First-principles data

amorphous ZrO2/Ni3Ir interface by DFT (r2SCAN) (remark: a learned potential made the glass) => electrode work function (WF) after interface cleavage 4.435 eV, W_sep (unrelaxed) 2.123 J m-2
largely disordered PbZn on amorphous Al2O3 with 4.5 O/nm² between them by DFT (r2SCAN) (remark: a learned potential made the glass) => electrode work function (WF) after interface cleavage 4.659 eV
amorphous HfO2/crystalline ScZrN2 interface, interfacial oxygen 2 nm⁻² by DFT (r2SCAN) (remark: a learned potential made the glass) => electrode work function (WF) after interface cleavage 4.908 eV, W_sep (unrelaxed) 4.515 J m-2
amorphous ZrO2/Ni3Cr interface by DFT (r2SCAN) (remark: a learned potential made the glass) => electrode work function (WF) after interface cleavage 4.343 eV, W_sep (unrelaxed) 2.069 J m-2